According to rVV10, AlPSSi [P3m1] has a volume per atom of 21.7 Å3/atom.
According to DFT (PBEsol), PtPd2Tl [C2/m] has a volume per atom of 16.2 Å3/atom.
According to HSE06+D3(BJ), GaI4In3Se4 [P1] has a bulk modulus B of 19 GPa.
At the PET-OMAD-S (machine-learned potential) level, Mo2V5 [I4/mmm] shows a polycrystalline shear modulus in the Voigt-Reuss-Hill approximation of 25.57 GPa, a Young's modulus (Voigt–Reuss–Hill average) of 73.42 GPa, a c11 of 285.7 GPa, a c12 of 142.6 GPa, a c13 of 144.8 GPa and a c33 of 281.2 GPa.
According to PET-OMAD-S (machine-learned potential), InIr2Zr [I4/mmm] has a c44 of 101.4 GPa, a Poisson's ratio (Hill) of 0.309, a speed of sound (longitudinal, polycrystalline) of 4.676 km s⁻¹, a polycrystalline transverse sound velocity of 2.459 km s⁻¹ and a Debye temperature from elastic wave velocities of 319.8 K.
According to DFT (r2SCAN), Al2SeSn [I-42d] (biaxial ε_∥ = +3%, (110) plane) (remark: doubtful) has a static dielectric constant κ of 15.0.
According to GW (G0W0@HSE06), AuKSi2 [P4/mmm] has a calculated band gap E_g of 1.53 eV.
According to HSEsol, Sc2ZrTiCu8 [I4/mmm] (on the lattice of Sc2ZrTiAg8) has a density of electronic states g(E) within roughly 0.4 eV on either side of the Fermi level of 0.313 states/eV per atom, a spin polarisation of the electronic states near the Fermi level of 1.47 % and a highest spin magnetic moment among all atomic sites of 1.123 Bohr magnetons.
At the MS-B86bl level, FePd3Zn2 [P4/mmm] (at the lattice parameters of Pd3FeCu2) shows a net spin moment of 0.58 Bohr magnetons per atom.
According to DFT (r2SCAN), Hg2PbTe4Zn [R3m] (at the lattice parameters of CdHg2ZnTe4) has a mean nearest-neighbour distance of 2.742 angstrom and an average distance from the Pb site to its 4 nearest neighbors of 3.051 angstrom.
According to r2SCAN+D3(BJ)-ATM, AlH6K2Li [Fm-3m] (biaxial ε_∥ = +0.8%, (001) plane) has a static dielectric constant κ of 8.7.
At the r2SCAN0 level, MgIn2O4 [Cmcm] shows a calculated minimum direct band gap of 4.448 eV.
According to HSEsol, B4P3Sb [Amm2] (-0.75% [001] uniaxial strain) has a calculated band gap E_g of 1.02 eV.
According to hybrid DFT (HSE06), CaGd2InS [P4/mmm] (remark: not the ground state; without LO-TO splitting) has a top zone-centre optical mode of 415 cm⁻¹.
At the DFT (r2SCAN) level, magnesium metavanadate [C2/m] (-2.4% [100] uniaxial strain) (remark: doubtful: a label or description may not fit the structure that was computed) shows a calculated band gap E_g of 3.06 eV.
At the TASK level, AuBa2P [Fm-3m] (biaxial ε_∥ = -0.75%, (111) plane) shows a calculated band gap E_g of 1.43 eV.
At the DFT (LDA) level, Lu2SeSn [R-3m] shows a volume per atom of 23.5 Å3/atom.
According to DFT (LDA), TiPtSSe3 [Pm] (remark: doubtful: it includes the strain energy of another functional's geometry) has an enthalpy of formation of -0.79 eV per atom.
At the hybrid DFT (HSE06) level, MgAg2SnS4 [P-42m] (-1% biaxial strain in the (001) plane) (remark: without LO-TO splitting) shows a top zone-centre optical mode of 349 cm⁻¹.
According to TASK, Bi4Se4Br3Cl [Cm] has a m_e* of 0.40 m_0.
At the DFT (r2SCAN) level, C4Mo2SiZr [P3m1] (biaxial ε_∥ = +0.5%, (10-10) plane) shows a density of electronic states g(E) within roughly 0.2 eV on either side of the Fermi level of 0.321 states/eV per atom, an E_strain of 0.551 meV atom⁻¹ and an avg. in-plane stress (+ = tension) of 1.425 GPa.
At the PET-OMat-S (machine-learned potential) level, NbNi4Rh [F-43m] shows a volume per atom of 12.3 Å3/atom.
At the hybrid DFT (HSE06) level, PbSn5Te6 [C2/m] shows a calculated band gap E_g of 0.38 eV.
At the HSE03 level, AlCu [Pmmm] (at the lattice parameters of PtAl) shows a density of electronic states g(E) within roughly 0.2 eV on either side of the Fermi level of 0.340 states/eV per atom.